DFT results

Calculations on ZnO in F4̄3m (-3% uniaxial strain along [111]) with WC yield a theoretical band gap of 0.57 eV. As measured, unstrained ZnO (zinc blende, F-43m) has a band gap of 3.27 eV.

Calculations on a sheet of InTe (+2% biaxial strain in its plane) with r2SCAN+rVV10 yield a VBM depth below vacuum of 5.61 eV.